Computed values

formula; symmetry; system; theory; remark; result
LaTa2Fe3; P4/mmm; (110) surface, 6.4 Å film; r²SCAN; doubtful: the cells may be in different spin or electronic states, so their differences needn't come from the stated change; "mean distance to the closest neighbouring atom 2.645 Å; smallest interatomic separation 2.532 Å"
(101)-oriented Cd2RaP2 surface; #139; 12.2 Å film; HSE06; -; "mean distance to the closest neighbouring atom 2.771 Å; separation of the film's two opposite outermost atomic planes 11.10 Å; smallest interatomic separation 2.515 Å"
(110)-oriented Co4FeMn5 surface; #123; 5.9 Å film; r²SCAN; -; "mean distance to the closest neighbouring atom 2.441 Å; separation of the film's two opposite outermost atomic planes 4.223 Å; smallest interatomic separation 2.397 Å"
(11-20)-oriented ordered In0.5Ga1.5NAs surface; #156; 9.1 Å film; PBEsol; -; "mean distance to the closest neighbouring atom 2.135 Å; separation of the film's two opposite outermost atomic planes 8.832 Å; smallest interatomic separation 1.828 Å"
(110)-oriented AlZn4Au5 surface; #123; 4.5 Å film; r²SCAN; -; "mean distance to the closest neighbouring atom 2.666 Å; separation of the film's two opposite outermost atomic planes 2.586 Å; smallest interatomic separation 2.644 Å"
(100)-oriented MnKSb surface; #129; 4.5 Å film; PBEsol; not the ground state; "mean distance to the closest neighbouring atom 2.858 Å; separation of the film's two opposite outermost atomic planes 3.075 Å; smallest interatomic separation 2.600 Å"
(100)-oriented InSc2Y3N6 surface; #12; 5.0 Å film; r²SCAN; -; "mean distance to the closest neighbouring atom 2.269 Å; separation of the film's two opposite outermost atomic planes 3.478 Å; smallest interatomic separation 2.145 Å"
(110)-oriented AgPdSc2 surface; #225; 9.4 Å film; r²SCAN; -; "mean distance to the closest neighbouring atom 2.758 Å; separation of the film's two opposite outermost atomic planes 7.144 Å; smallest interatomic separation 2.675 Å"
CaYRhGa; Amm2; (010) surface, 4.0 Å film; r²SCAN; -; "mean distance to the closest neighbouring atom 2.636 Å; separation of the film's two opposite outermost atomic planes 2.743 Å; smallest interatomic separation 2.461 Å"
(110)-oriented IrRu surface; #141; 6.7 Å film; r²SCAN; -; "mean distance to the closest neighbouring atom 2.584 Å; separation of the film's two opposite outermost atomic planes 5.152 Å; smallest interatomic separation 2.565 Å"
La2GaTe; R-3m; (11-20) surface, 6.5 Å film; r²SCAN; -; "mean distance to the closest neighbouring atom 2.988 Å; separation of the film's two opposite outermost atomic planes 5.266 Å; smallest interatomic separation 2.545 Å"
(100)-oriented CoGdSi3 surface; #107; 4.0 Å film; PBEsol; -; "mean distance to the closest neighbouring atom 2.398 Å; separation of the film's two opposite outermost atomic planes 2.184 Å; smallest interatomic separation 2.248 Å"